With r²SCAN+rVV10, we obtain for La2CuTe4 (P21/m) a mean Bader charge (La) of 1.72 e, a mean Bader charge (Cu) of 0.15 e and a mean Bader charge (Te) of -0.90 e.

Calculations on BaCrCsO4 (No. 11) with r²SCAN+U yield a mean Bader charge (Cs) of 0.88 e, a mean Bader charge (Ba) of 1.61 e, a mean Bader charge (Cr) of 2.03 e and a mean Bader charge (O) of -1.13 e.

Calculations on Bi4Pd4Zr3 (No. 6) with r²SCAN yield a mean Bader charge (Zr) of 1.52 e, a mean Bader charge (Pd) of -0.82 e and a mean Bader charge (Bi) of -0.32 e.

With r²SCAN, we obtain for Cu5P2Sr (No. 71) a mean Bader charge (Sr) of 1.37 e, a mean Bader charge (Cu) of 0.08 e and a mean Bader charge (P) of -0.87 e.

With r²SCAN+rVV10, we obtain for C6H8MnN8O4 (Pnnm) a mean Bader charge (Mn) of 1.56 e, a mean Bader charge (C) of 1.28 e, a mean Bader charge (O) of -1.28 e, a mean Bader charge (N) of -0.84 e and a mean Bader charge (H) of 0.32 e.

With r²SCAN, we obtain for AmNa6O6 (No. 148) a mean Bader charge (Na) of 0.86 e, a mean Bader charge (Am) of 2.44 e and a mean Bader charge (O) of -1.27 e.

With r²SCAN+U, we obtain for CrO6Sr3Y (No. 167) a mean Bader charge (Sr) of 1.58 e, a mean Bader charge (Y) of 2.10 e, a mean Bader charge (Cr) of 1.77 e and a mean Bader charge (O) of -1.43 e.

Calculations on Cu8SeS5 (F-43m) with r²SCAN yield a mean Bader charge (Cu) of 0.60 e, a mean Bader charge (Se) of -0.68 e and a mean Bader charge (S) of -0.82 e.